DFT results

Mg4YCu2(10-11) slab [R-3m], 4.1 Å thin film
functional: LDA
electronic density of states near the Fermi level (within about 0.2 eV): 0.689 states/eV per atom

LuZnSn2 [P4/nmm]
functional: r2SCAN
electronic density of states near the Fermi level (within about 0.2 eV): 0.376 states/eV per atom

NaCl-type ThN(001) slab, 15.4 Å thin film
functional: HSE06
electronic density of states near the Fermi level (within about 0.2 eV): 0.353 states/eV per atom

TiAlNb2C4 [C2/m]
functional: OFR2
electronic density of states near the Fermi level (within about 0.2 eV): 0.212 states/eV per atom

NbAu2(10-10) slab [P6/mmm], 4.0 Å thin film
functional: WC
electronic density of states near the Fermi level (within about 0.2 eV): 1.294 states/eV per atom

Y3ScIn4(110) slab [P4/mmm], 12.9 Å thin film
functional: HSE06
electronic density of states near the Fermi level (within about 0.2 eV): 0.536 states/eV per atom

TiNi2Sn [Fm-3m], (110) surface, 6.4 Å film
functional: r2SCAN
electronic density of states near the Fermi level (within about 0.2 eV): 0.904 states/eV per atom

Ti2PdCu2Zn2 [R-3m]
functional: r2SCAN
electronic density of states near the Fermi level (within about 0.2 eV): 0.359 states/eV per atom
spin polarization P close to the Fermi level: -1.37 %
Hill-averaged shear modulus GH: 48.98 GPa
E_VRH: 131.6 GPa
elastic modulus C11: 273.8 GPa
elastic modulus C12: 102.5 GPa

ScPd2Cu [I4/mmm]
functional: LDA
electronic density of states near the Fermi level (within about 0.2 eV): 0.316 states/eV per atom
mean Fermi velocity ⟨vF⟩: 6.448 10⁵ m/s

Sr2Cu2CoO2S2 [I4/mmm], (100) surface, 5.7 Å film
functional: r2SCAN
electronic density of states near the Fermi level (within about 0.2 eV): 0.155 states/eV per atom
spin polarization P close to the Fermi level: -31.92 %
largest on-site spin moment: 2.497 μ_B

TiNb2Mo(110) slab [Fm-3m], 6.8 Å thin film
functional: HSE06
electronic density of states near the Fermi level (within about 0.2 eV): 1.011 states/eV per atom

Fe2CoNi3(010) slab [Cmmm], 15.7 Å thin film
functional: PBEsol
electronic density of states near the Fermi level (within about 0.2 eV): 0.774 states/eV per atom
spin polarization P close to the Fermi level: -66.75 %
largest on-site spin moment: 2.974 μ_B

Zr2WVC4 [R3m]
functional: PBEsol
electronic density of states near the Fermi level (within about 0.2 eV): 0.399 states/eV per atom
Hill-averaged shear modulus GH: 178.8 GPa
E_VRH: 444.1 GPa
elastic modulus C11: 505.5 GPa
elastic modulus C12: 140.2 GPa
elastic modulus C13: 203.5 GPa

BaMg2Au(001) slab [Cmcm], 8.4 Å thin film
functional: BEEF-vdW
electronic density of states near the Fermi level (within about 0.2 eV): 0.646 states/eV per atom

Ti4CoGe3(101) slab [I4/mcm], 11.0 Å thin film
functional: r2SCAN+rVV10
electronic density of states near the Fermi level (within about 0.2 eV): 0.876 states/eV per atom

ordered Ge0.5Si2.5C(11-20) slab [P3m1], 5.0 Å thin film
functional: r2SCAN
electronic density of states near the Fermi level (within about 0.2 eV): 0.493 states/eV per atom